r²SCAN run on MgPaUO6 [P-31c] finished: E(VB) − E(VB−1) in the spin channel of the valence-band maximum = 0.00 eV, splitting between the highest spin-up and highest spin-down valence states = 1.53 eV
r2SCAN+rVV10 run on BiMnRb [P4/nmm] finished: E(VB) − E(VB−1) in the spin channel of the valence-band maximum = 0.00 eV
r2SCAN+U+rVV10 run on Br9Cr2Cs3 [P63/mmc] finished: E(VB) − E(VB−1) in the spin channel of the valence-band maximum = 0.00 eV
r2SCAN+rVV10 run on Ba2LaMnTe5 [Cmc21] finished: E(VB) − E(VB−1) in the spin channel of the valence-band maximum = 0.00 eV
r2SCAN+U+rVV10 run on Co3NiO8 [R-3m] finished: E(VB) − E(VB−1) in the spin channel of the valence-band maximum = 0.02 eV